Relaxed structures from a DFT study of Cu substituting for Sc at the coincidence interface of Al3Sc(111) with Si-terminated 3C-SiC(111)

They can include metastable forms and reference structures, such as a clean host or a free molecule. Learned potentials proposed many of the starting structures, and made any amorphous part.

A slab (Al72C52CuSc23Si52, net moment 3.9 μB), relaxed in r2SCAN with the first 42 atoms held:
200
Lattice="11.5584 0 0 -5.7792 10.0099 0 0 0 35.03" pbc="T T F"
Si 0.038 0.011 13.966
Si 3.166 0.738 13.956
Si 6.247 1.494 13.966
Si 9.35 2.297 14.007
Si 0.934 3.042 13.97
Si 4.047 3.822 13.999
Si 7.133 4.646 13.97
Si -1.353 5.386 13.966
Si 1.764 6.127 13.999
Si 4.901 6.952 13.999
Si -3.546 7.731 13.956
Si -0.467 8.432 13.956
Si 2.645 9.213 13.97
C 1.39 1.29 14.541
C 4.519 2.018 14.539
C -3.136 5.917 14.541
C -0.034 6.62 14.539
C 6.227 8.263 14.539
C -2.209 8.97 14.476
C 0.899 9.693 14.541
C 9.83 0.523 14.655
C 7.574 2.768 14.655
C -0.912 3.6 14.655
C 2.263 4.312 14.652
C 5.369 5.163 14.652
C 3.079 7.427 14.652
Al 4.756 1.57 16.538
Al -0.542 6.639 16.538
Al 6.497 8.692 16.538
Al 1.865 1.313 16.568
Al 10.68 1.352 16.554
Al 7.867 1.618 16.554
Al -2.055 3.921 16.554
Sc 6.381 3.928 16.563
Sc 0.688 4.052 16.563
Al -3.393 6.317 16.568
Sc 3.642 8.921 16.563
Al 0.681 9.271 16.568
Al 3.391 4.073 16.657
Al 5.011 6.259 16.657
Al 2.309 6.569 16.657
Sc -2.209 8.97 16.673
Cu -0.432 1.787 4.816
Si -0.003 0.066 6.471
Si 3.115 0.766 6.52
Si 6.249 1.521 6.488
Si 9.422 2.276 6.474
Si 0.845 3.021 6.471
Si 4.011 3.838 6.489
Si 7.138 4.598 6.486
Si -1.318 5.363 6.522
Si 1.78 6.144 6.485
Si 4.905 6.917 6.485
Si -3.543 7.692 6.49
Si -0.434 8.456 6.504
Si 2.692 9.234 6.521
C 7.604 2.797 7.039
C 2.214 4.332 7.03
C 6.229 8.235 7.022
C 9.784 0.489 7.141
C 1.364 1.274 7.139
C 4.466 2.046 7.067
C -0.882 3.599 7.143
C 5.356 5.117 7.063
C -3.102 5.894 7.07
C 0.009 6.662 7.077
C 3.128 7.423 7.067
C -2.211 8.977 7.069
C 0.905 9.735 7.075
Si 9.794 0.498 9.011
Si 1.353 1.276 9.009
Si 4.462 2.043 8.971
Si 7.584 2.803 8.962
Si -0.879 3.59 9.013
Si 2.228 4.345 8.959
Si 5.349 5.117 8.966
Si -3.104 5.891 8.974
Si 0.013 6.662 8.979
Si 3.131 7.426 8.973
Si 6.234 8.216 8.952
Si -2.211 8.973 8.972
Si 0.907 9.737 8.979
C 4.908 0.244 9.569
C 8.019 1.012 9.591
C -0.432 1.793 9.606
C 2.685 2.566 9.588
C 5.8 3.319 9.57
C 8.894 4.092 9.589
C 0.461 4.871 9.591
C 3.568 5.626 9.572
C 6.672 6.408 9.566
C -1.769 7.172 9.57
C 1.358 7.939 9.581
C 4.465 8.708 9.587
C -3.989 9.484 9.576
Si 4.909 0.236 11.463
Si 8.021 1.015 11.481
Si -0.434 1.792 11.489
Si 2.691 2.561 11.481
Si 5.798 3.311 11.472
Si 8.896 4.089 11.48
Si 0.452 4.872 11.483
Si 3.57 5.63 11.479
Si 6.674 6.412 11.47
Si -1.775 7.173 11.464
Si 1.349 7.937 11.478
Si 4.472 8.716 11.481
Si -3.983 9.488 11.467
C 0.017 0.007 12.074
C 3.134 0.767 12.054
C 6.254 1.515 12.071
C 9.347 2.299 12.107
C 0.896 3.085 12.088
C 4.026 3.843 12.096
C 7.115 4.594 12.082
C -1.34 5.368 12.07
C 1.796 6.139 12.099
C 4.895 6.918 12.096
C -3.556 7.687 12.055
C -0.425 8.444 12.054
C 2.701 9.227 12.084
Al 0.627 2.307 18.893
Sc 3.476 2.299 18.897
Al 6.431 2.309 18.888
Sc 9.351 2.297 18.924
Al 7.925 4.747 18.894
Al -0.738 4.821 18.887
Sc 6.507 7.219 18.896
Sc 0.731 7.385 18.896
Al 2.163 9.848 18.893
Al 5.023 9.772 18.888
Al 2.081 4.808 18.965
Al 5.034 4.756 18.964
Al -2.153 7.301 18.951
Al 3.601 7.339 18.964
Al -3.681 9.759 18.951
Al -0.787 9.853 18.951
Sc 0.67 0.623 21.25
Al 3.559 0.626 21.293
Sc 6.464 0.644 21.251
Al 9.355 0.621 21.281
Al -0.756 3.138 21.281
Al 2.106 3.135 21.282
Al 5.007 3.128 21.289
Al 7.9 3.133 21.281
Sc -2.194 5.626 21.25
Al 0.686 5.647 21.291
Sc 3.574 5.634 21.279
Al 6.47 5.613 21.281
Al -3.64 8.126 21.293
Al 5.028 8.128 21.291
Al -0.756 8.15 21.294
Al 2.143 8.153 21.282
Al -0.767 1.463 23.632
Al 2.12 1.46 23.645
Al 5.022 1.465 23.644
Al 7.91 1.469 23.631
Al -2.201 3.961 23.632
Al 3.573 3.962 23.649
Al -3.643 6.463 23.646
Al -0.76 6.465 23.643
Al 2.127 6.473 23.65
Al 5.024 6.469 23.649
Al -5.097 8.973 23.644
Al 0.687 8.979 23.644
Sc 0.689 3.966 23.657
Sc 6.463 3.969 23.657
Sc -2.205 8.971 23.678
Sc 3.573 8.968 23.658
Al 0.682 2.327 26.044
Sc 3.576 2.282 25.956
Al 6.467 2.327 26.041
Sc 9.354 2.298 25.983
Al -0.737 4.783 26.04
Al 7.886 4.784 26.043
Sc 0.672 7.31 25.957
Sc 6.478 7.311 25.956
Al 2.156 9.793 26.044
Al 4.993 9.795 26.041
Al 2.16 4.816 26.133
Al 4.992 4.817 26.132
Al -2.204 7.33 26.064
Al 3.573 7.271 26.134
Al -3.627 9.792 26.063
Al -0.784 9.792 26.065
Sc 0.677 0.634 28.346
Sc 6.471 0.635 28.347
Sc -2.204 5.625 28.345
Al 2.069 3.141 28.375
Al 5.08 3.142 28.371
Al 0.664 5.573 28.372
Al 6.489 5.58 28.372
Al 2.167 8.187 28.373
Al 4.981 8.186 28.373
Al 9.354 0.603 28.528
Al -0.736 3.144 28.528
Al 7.886 3.148 28.526
Al 3.574 0.642 28.554
Al -3.658 8.13 28.552
Al -0.75 8.133 28.555

A slab (Al72C52CuSc23Si52, net moment 5.7 μB), relaxed in r2SCAN with the first 42 atoms held:
200
Lattice="11.5584 0 0 -5.7792 10.0099 0 0 0 35.03" pbc="T T F"
Si 0.038 0.011 13.966
Si 3.166 0.738 13.956
Si 6.247 1.494 13.966
Si 9.35 2.297 14.007
Si 0.934 3.042 13.97
Si 4.047 3.822 13.999
Si 7.133 4.646 13.97
Si -1.353 5.386 13.966
Si 1.764 6.127 13.999
Si 4.901 6.952 13.999
Si -3.546 7.731 13.956
Si -0.467 8.432 13.956
Si 2.645 9.213 13.97
C 1.39 1.29 14.541
C 4.519 2.018 14.539
C -3.136 5.917 14.541
C -0.034 6.62 14.539
C 6.227 8.263 14.539
C -2.209 8.97 14.476
C 0.899 9.693 14.541
C 9.83 0.523 14.655
C 7.574 2.768 14.655
C -0.912 3.6 14.655
C 2.263 4.312 14.652
C 5.369 5.163 14.652
C 3.079 7.427 14.652
Al 4.756 1.57 16.538
Al -0.542 6.639 16.538
Al 6.497 8.692 16.538
Al 1.865 1.313 16.568
Al 10.68 1.352 16.554
Al 7.867 1.618 16.554
Al -2.055 3.921 16.554
Sc 6.381 3.928 16.563
Sc 0.688 4.052 16.563
Al -3.393 6.317 16.568
Sc 3.642 8.921 16.563
Al 0.681 9.271 16.568
Al 3.391 4.073 16.657
Al 5.011 6.259 16.657
Al 2.309 6.569 16.657
Sc -2.209 8.97 16.673
Cu 2.243 4.345 4.836
Si 0.02 0.005 6.495
Si 3.125 0.767 6.486
Si 6.232 1.534 6.495
Si 9.359 2.299 6.5
Si 0.967 3.131 6.484
Si 3.929 3.863 6.478
Si 7.114 4.596 6.496
Si -1.319 5.367 6.484
Si 1.815 6.061 6.48
Si 4.902 6.912 6.485
Si -3.544 7.684 6.491
Si -0.427 8.446 6.499
Si 2.682 9.22 6.494
C 0.029 6.647 7.045
C 9.796 0.5 7.074
C 1.352 1.297 7.06
C 4.448 2.06 7.055
C 7.574 2.806 7.074
C -0.856 3.582 7.059
C 5.33 5.112 7.056
C -3.105 5.885 7.062
C 3.121 7.414 7.054
C 6.237 8.209 7.059
C -2.208 8.972 7.057
C 0.902 9.739 7.064
C 2.236 4.355 7.282
Si 9.799 0.501 8.976
Si 1.351 1.286 8.971
Si 4.453 2.048 8.969
Si 7.57 2.807 8.977
Si -0.869 3.586 8.973
Si 5.338 5.116 8.971
Si -3.103 5.888 8.966
Si 0.02 6.655 8.963
Si 3.129 7.422 8.969
Si 6.238 8.204 8.964
Si -2.209 8.973 8.96
Si 0.906 9.736 8.97
Si 2.235 4.356 9.088
C 4.908 0.246 9.561
C 8.023 1.01 9.578
C -0.431 1.794 9.578
C 2.684 2.551 9.617
C 5.79 3.321 9.579
C 8.901 4.089 9.574
C 0.442 4.873 9.617
C 3.581 5.644 9.623
C 6.674 6.399 9.571
C -1.765 7.171 9.557
C 1.356 7.938 9.574
C 4.463 8.712 9.574
C -3.987 9.491 9.56
Si 4.91 0.235 11.459
Si 8.024 1.012 11.474
Si -0.433 1.793 11.474
Si 2.691 2.546 11.496
Si 5.793 3.311 11.477
Si 8.9 4.087 11.472
Si 0.434 4.874 11.496
Si 3.579 5.642 11.504
Si 6.677 6.408 11.472
Si -1.774 7.173 11.456
Si 1.348 7.935 11.474
Si 4.471 8.721 11.474
Si -3.982 9.493 11.458
C -3.555 7.689 12.049
C 0.017 0.01 12.067
C 3.137 0.76 12.061
C 6.256 1.513 12.069
C 9.349 2.297 12.101
C 0.892 3.083 12.089
C 4.024 3.842 12.104
C 7.117 4.591 12.081
C -1.348 5.371 12.077
C 1.793 6.14 12.104
C 4.902 6.926 12.105
C -0.425 8.444 12.051
C 2.7 9.226 12.082
Al 0.627 2.307 18.893
Sc 3.476 2.3 18.896
Al 6.431 2.309 18.888
Sc 9.351 2.297 18.924
Al 7.925 4.747 18.894
Al -0.738 4.821 18.886
Sc 6.507 7.219 18.896
Sc 0.731 7.385 18.896
Al 2.163 9.848 18.892
Al 5.023 9.772 18.887
Al 2.081 4.808 18.964
Al 5.034 4.756 18.964
Al -2.153 7.3 18.95
Al 3.601 7.339 18.964
Al -3.682 9.759 18.95
Al -0.787 9.853 18.95
Sc 0.67 0.623 21.25
Sc -2.194 5.626 21.25
Al 3.559 0.627 21.293
Sc 6.464 0.644 21.25
Al 9.355 0.621 21.281
Al -0.756 3.138 21.281
Al 2.106 3.135 21.282
Al 5.007 3.128 21.289
Al 7.9 3.133 21.28
Al 0.686 5.647 21.29
Sc 3.574 5.634 21.279
Al 6.47 5.613 21.281
Al -3.641 8.126 21.293
Al 5.028 8.128 21.291
Al -0.756 8.15 21.294
Al 2.143 8.153 21.282
Al -0.767 1.463 23.631
Al 2.12 1.46 23.645
Al 5.022 1.465 23.644
Al 7.91 1.469 23.631
Al -2.201 3.961 23.631
Al 3.573 3.961 23.648
Al -3.643 6.463 23.645
Al -0.76 6.465 23.643
Al 2.127 6.473 23.649
Al 5.024 6.469 23.649
Al -5.097 8.973 23.643
Al 0.686 8.98 23.643
Sc 0.689 3.966 23.657
Sc 6.463 3.969 23.657
Sc -2.205 8.971 23.678
Sc 3.573 8.968 23.658
Al 0.682 2.327 26.044
Sc 3.576 2.282 25.955
Al 6.467 2.327 26.041
Sc 9.354 2.298 25.983
Al -0.737 4.783 26.04
Al 7.886 4.784 26.043
Sc 0.672 7.31 25.956
Sc 6.478 7.311 25.956
Al 2.156 9.793 26.043
Al 4.993 9.795 26.041
Al 2.16 4.816 26.133
Al 4.992 4.817 26.132
Al -2.204 7.33 26.064
Al 3.573 7.271 26.134
Al -3.627 9.792 26.063
Al -0.784 9.792 26.064
Sc 0.676 0.633 28.345
Sc 6.472 0.636 28.347
Sc -2.203 5.625 28.345
Al 2.069 3.14 28.374
Al 5.08 3.142 28.371
Al 0.665 5.573 28.372
Al 6.49 5.58 28.372
Al 2.166 8.188 28.373
Al 4.98 8.186 28.372
Al 9.354 0.603 28.528
Al -0.735 3.144 28.528
Al 7.886 3.148 28.526
Al 3.574 0.642 28.554
Al -3.658 8.13 28.552
Al -0.75 8.133 28.555

A slab (Al72C52CuSc23Si52, net moment 1 μB), relaxed in r2SCAN with the first 42 atoms held:
200
Lattice="11.5584 0 0 -5.7792 10.0099 0 0 0 35.03" pbc="T T F"
Si 0.038 0.011 13.966
Si 3.166 0.738 13.956
Si 6.247 1.494 13.966
Si 9.35 2.297 14.007
Si 0.934 3.042 13.97
Si 4.047 3.822 13.999
Si 7.133 4.646 13.97
Si -1.353 5.386 13.966
Si 1.764 6.127 13.999
Si 4.901 6.952 13.999
Si -3.546 7.731 13.956
Si -0.467 8.432 13.956
Si 2.645 9.213 13.97
C 1.39 1.29 14.541
C 4.519 2.018 14.539
C -3.136 5.917 14.541
C -0.034 6.62 14.539
C 6.227 8.263 14.539
C -2.209 8.97 14.476
C 0.899 9.693 14.541
C 9.83 0.523 14.655
C 7.574 2.768 14.655
C -0.912 3.6 14.655
C 2.263 4.312 14.652
C 5.369 5.163 14.652
C 3.079 7.427 14.652
Al 4.756 1.57 16.538
Al -0.542 6.639 16.538
Al 6.497 8.692 16.538
Al 1.865 1.313 16.568
Al 10.68 1.352 16.554
Al 7.867 1.618 16.554
Al -2.055 3.921 16.554
Sc 6.381 3.928 16.563
Sc 0.688 4.052 16.563
Al -3.393 6.317 16.568
Sc 3.642 8.921 16.563
Al 0.681 9.271 16.568
Al 3.391 4.073 16.657
Al 5.011 6.259 16.657
Al 2.309 6.569 16.657
Sc -2.209 8.97 16.673
Si 3.124 0.758 6.498
Si 6.238 1.525 6.497
Si 9.356 2.296 6.505
Si 0.903 3.071 6.503
Si 4.009 3.841 6.501
Si 7.128 4.599 6.502
Si -1.32 5.377 6.502
Si 1.789 6.153 6.501
Si 4.908 6.91 6.5
Si -3.543 7.683 6.499
Si -0.434 8.456 6.501
Si 2.686 9.226 6.498
Si -5.762 9.995 6.501
C 9.798 0.501 7.078
C 1.346 1.277 7.076
C 4.457 2.045 7.072
C 7.576 2.803 7.077
C -0.875 3.586 7.081
C 2.233 4.359 7.08
C 5.352 5.114 7.079
C -3.101 5.888 7.077
C 0.011 6.665 7.079
C 3.132 7.429 7.076
C 6.238 8.199 7.076
C -2.212 8.973 7.071
C 0.904 9.736 7.072
Si 9.798 0.502 8.979
Si 1.347 1.278 8.979
Si 4.459 2.041 8.976
Si 7.572 2.804 8.979
Si -0.878 3.586 8.982
Si 2.235 4.358 8.982
Si 5.348 5.115 8.982
Si -3.103 5.889 8.979
Si 0.012 6.664 8.979
Si 3.133 7.429 8.98
Si 6.239 8.201 8.978
Si -2.21 8.972 8.972
Si 0.907 9.736 8.976
C 4.908 0.243 9.569
C 8.023 1.008 9.582
C -0.432 1.793 9.583
C 2.68 2.564 9.582
C 5.793 3.318 9.583
C 8.898 4.089 9.583
C 0.456 4.87 9.586
C 3.573 5.633 9.59
C 6.675 6.399 9.583
C -1.769 7.172 9.571
C 1.357 7.94 9.582
C 4.465 8.714 9.584
C -3.988 9.489 9.571
Si 4.91 0.235 11.464
Si 8.024 1.012 11.477
Si -0.434 1.792 11.477
Si 2.688 2.557 11.479
Si 5.795 3.309 11.479
Si 8.9 4.087 11.477
Si 0.446 4.87 11.481
Si 3.571 5.634 11.489
Si 6.677 6.408 11.48
Si -1.775 7.173 11.465
Si 1.348 7.937 11.479
Si 4.471 8.721 11.48
Si -3.982 9.493 11.464
C 0.017 0.01 12.07
C 3.135 0.768 12.054
C 6.256 1.513 12.07
C 9.35 2.297 12.102
C 0.894 3.084 12.084
C 4.023 3.842 12.098
C 7.117 4.591 12.084
C -1.341 5.369 12.07
C 1.794 6.138 12.099
C 4.897 6.921 12.099
C -3.556 7.689 12.055
C -0.425 8.444 12.054
C 2.701 9.227 12.084
Al 0.627 2.306 18.895
Sc 3.476 2.299 18.895
Al 6.432 2.309 18.889
Sc 9.351 2.297 18.924
Al 7.926 4.747 18.895
Al -0.738 4.821 18.888
Sc 6.508 7.219 18.894
Sc 0.73 7.385 18.894
Al 2.163 9.848 18.895
Al 5.023 9.773 18.889
Al 2.08 4.807 18.963
Al 5.036 4.755 18.962
Al -2.153 7.301 18.953
Al 3.601 7.34 18.962
Al -3.68 9.758 18.952
Al -0.788 9.852 18.952
Sc 0.668 0.624 21.255
Al 3.559 0.625 21.294
Sc 6.467 0.645 21.255
Al 9.356 0.626 21.285
Al -0.76 3.135 21.285
Al 2.105 3.135 21.278
Al 5.009 3.128 21.286
Al 7.904 3.131 21.285
Sc -2.194 5.623 21.254
Al 0.686 5.646 21.287
Sc 3.574 5.634 21.276
Al 6.471 5.611 21.277
Al -3.639 8.126 21.293
Al 5.027 8.13 21.287
Al -0.756 8.151 21.295
Al 2.143 8.155 21.278
Al 2.117 1.46 23.644
Al 5.026 1.463 23.643
Al 7.917 1.472 23.65
Al 3.573 3.965 23.642
Al -3.641 6.461 23.644
Al -0.762 6.462 23.642
Al 2.13 6.47 23.643
Al 5.021 6.467 23.642
Al -5.098 8.976 23.642
Al 0.688 8.982 23.642
Al -0.772 1.466 23.651
Al -2.201 3.954 23.65
Sc 0.688 3.966 23.653
Sc 6.463 3.968 23.653
Sc -2.204 8.971 23.685
Sc 3.573 8.968 23.655
Sc 3.576 2.269 25.937
Sc 0.661 7.317 25.939
Sc 6.49 7.317 25.938
Sc 9.355 2.298 26.04
Al 0.696 2.341 26.064
Al 6.456 2.341 26.061
Al -0.717 4.787 26.061
Al 2.141 4.806 26.077
Al 5.012 4.805 26.074
Al 7.868 4.788 26.063
Al -2.205 7.319 26.066
Al 3.574 7.292 26.078
Al -3.635 9.797 26.065
Al -0.774 9.797 26.067
Al 2.164 9.773 26.064
Al 4.988 9.777 26.061
Cu 3.588 5.628 28.133
Sc 0.681 0.632 28.355
Sc 6.472 0.633 28.358
Al 2.139 3.189 28.417
Al 5.016 3.187 28.419
Sc -2.203 5.628 28.356
Al 0.742 5.609 28.418
Al 6.416 5.613 28.418
Al 2.177 8.102 28.418
Al 4.976 8.104 28.417
Al 9.358 0.542 28.535
Al -0.682 3.174 28.535
Al 7.835 3.178 28.533
Al 3.576 0.658 28.555
Al -3.671 8.123 28.552
Al -0.734 8.124 28.558

A slab (Al72C52CuSc23Si52, net moment 1 μB), relaxed in r2SCAN with the first 42 atoms held:
200
Lattice="11.5584 0 0 -5.7792 10.0099 0 0 0 35.03" pbc="T T F"
Si 0.038 0.011 13.966
Si 3.166 0.738 13.956
Si 6.247 1.494 13.966
Si 9.35 2.297 14.007
Si 0.934 3.042 13.97
Si 4.047 3.822 13.999
Si 7.133 4.646 13.97
Si -1.353 5.386 13.966
Si 1.764 6.127 13.999
Si 4.901 6.952 13.999
Si -3.546 7.731 13.956
Si -0.467 8.432 13.956
Si 2.645 9.213 13.97
C 1.39 1.29 14.541
C 4.519 2.018 14.539
C -3.136 5.917 14.541
C -0.034 6.62 14.539
C 6.227 8.263 14.539
C -2.209 8.97 14.476
C 0.899 9.693 14.541
C 9.83 0.523 14.655
C 7.574 2.768 14.655
C -0.912 3.6 14.655
C 2.263 4.312 14.652
C 5.369 5.163 14.652
C 3.079 7.427 14.652
Al 4.756 1.57 16.538
Al -0.542 6.639 16.538
Al 6.497 8.692 16.538
Al 1.865 1.313 16.568
Al 10.68 1.352 16.554
Al 7.867 1.618 16.554
Al -2.055 3.921 16.554
Sc 6.381 3.928 16.563
Sc 0.688 4.052 16.563
Al -3.393 6.317 16.568
Sc 3.642 8.921 16.563
Al 0.681 9.271 16.568
Al 3.391 4.073 16.657
Al 5.011 6.259 16.657
Al 2.309 6.569 16.657
Sc -2.209 8.97 16.673
Si 3.124 0.758 6.498
Si 6.238 1.525 6.497
Si 9.356 2.296 6.505
Si 0.903 3.071 6.503
Si 4.009 3.841 6.5
Si 7.128 4.599 6.501
Si -1.32 5.377 6.502
Si 1.789 6.153 6.501
Si 4.908 6.91 6.5
Si -3.543 7.683 6.499
Si -0.434 8.456 6.501
Si 2.686 9.226 6.498
Si -5.762 9.995 6.501
C 9.798 0.501 7.077
C 1.346 1.277 7.076
C 4.457 2.045 7.072
C 7.576 2.803 7.077
C -0.875 3.586 7.081
C 2.233 4.359 7.08
C 5.352 5.114 7.079
C -3.101 5.888 7.077
C 0.011 6.665 7.078
C 3.132 7.429 7.076
C 6.238 8.199 7.075
C -2.212 8.973 7.071
C 0.904 9.736 7.072
Si 9.799 0.502 8.979
Si 1.347 1.278 8.979
Si 4.459 2.041 8.976
Si 7.573 2.804 8.979
Si -0.878 3.586 8.981
Si 2.235 4.358 8.982
Si 5.348 5.115 8.982
Si -3.103 5.889 8.979
Si 0.012 6.664 8.979
Si 3.133 7.429 8.98
Si 6.239 8.201 8.978
Si -2.21 8.972 8.972
Si 0.907 9.736 8.976
C 4.908 0.243 9.569
C 8.023 1.009 9.582
C -0.432 1.793 9.582
C 2.68 2.564 9.582
C 5.793 3.318 9.583
C 8.898 4.089 9.583
C 0.456 4.87 9.586
C 3.573 5.633 9.59
C 6.675 6.399 9.583
C -1.769 7.172 9.571
C 1.357 7.94 9.582
C 4.465 8.714 9.584
C -3.988 9.489 9.571
Si 4.91 0.235 11.464
Si 8.025 1.012 11.477
Si -0.434 1.792 11.477
Si 2.688 2.557 11.479
Si 5.795 3.31 11.479
Si 8.9 4.087 11.477
Si 0.447 4.87 11.48
Si 3.572 5.634 11.489
Si 6.677 6.408 11.479
Si -1.775 7.173 11.465
Si 1.348 7.937 11.479
Si 4.471 8.721 11.48
Si -3.982 9.493 11.465
C 0.017 0.01 12.07
C 3.135 0.768 12.054
C 6.256 1.513 12.07
C 9.35 2.297 12.102
C 0.894 3.084 12.084
C 4.023 3.842 12.098
C 7.118 4.591 12.084
C -1.341 5.368 12.07
C 1.793 6.138 12.099
C 4.897 6.921 12.099
C -3.556 7.689 12.054
C -0.425 8.444 12.054
C 2.701 9.226 12.084
Al 0.629 2.305 18.892
Sc 3.478 2.299 18.9
Al 6.43 2.309 18.886
Sc 9.35 2.296 18.928
Al 7.923 4.746 18.892
Al -0.739 4.821 18.885
Sc 6.505 7.218 18.9
Al -2.154 7.298 18.949
Sc 0.729 7.38 18.917
Al 2.159 9.844 18.89
Al 5.021 9.769 18.886
Al -0.784 9.85 18.947
Al 2.078 4.807 18.958
Al 5.037 4.754 18.959
Al 3.599 7.34 18.958
Al -3.682 9.759 18.951
Sc 6.465 0.64 21.241
Sc -2.193 5.623 21.242
Sc 0.667 0.623 21.26
Al 3.564 0.625 21.291
Al 9.348 0.62 21.28
Al -0.762 3.141 21.282
Al 2.109 3.14 21.28
Al 5.009 3.129 21.289
Al 7.896 3.133 21.282
Sc 3.57 5.636 21.259
Al 6.469 5.609 21.281
Al 0.686 5.654 21.311
Al -3.639 8.118 21.291
Al -0.752 8.145 21.312
Al 2.135 8.147 21.299
Al 5.024 8.121 21.29
Al 5.029 1.448 23.649
Al -0.772 1.464 23.647
Al 2.131 1.463 23.648
Al 7.893 1.45 23.646
Sc 0.682 3.947 23.632
Al -2.197 3.982 23.646
Al 3.564 3.983 23.647
Al 5.002 6.465 23.648
Al -5.096 8.959 23.648
Sc -2.22 8.979 23.642
Sc 3.585 8.979 23.632
Sc 6.464 3.965 23.668
Al -3.626 6.461 23.651
Al -0.728 6.485 23.703
Al 2.094 6.49 23.704
Al 0.682 8.939 23.704
Sc 3.57 2.298 25.965
Al 6.462 2.309 26.043
Sc 9.355 2.295 25.972
Al 0.682 2.359 26.031
Al -0.714 4.849 26.036
Al 5.029 4.794 26.044
Al 7.894 4.791 26.047
Al 2.077 4.857 26.032
Al -2.141 7.319 26.04
Al 3.496 7.316 26.031
Sc 6.462 7.303 25.968
Al -0.742 9.74 26.039
Al 2.104 9.736 26.035
Al -3.599 9.774 26.034
Al 4.965 9.775 26.029
Cu 0.637 7.306 26.086
Sc 0.68 0.63 28.284
Sc 6.462 0.658 28.359
Al 2.104 3.168 28.449
Sc -2.232 5.62 28.36
Sc 3.594 5.622 28.353
Al 0.682 5.672 28.422
Al -0.732 8.12 28.429
Al 2.09 8.117 28.418
Al 3.591 0.595 28.453
Al 9.332 0.591 28.456
Al 5.027 3.14 28.49
Al 7.896 3.139 28.493
Al -0.74 3.166 28.456
Al 6.461 5.624 28.494
Al -3.611 8.138 28.455
Al 4.976 8.139 28.451
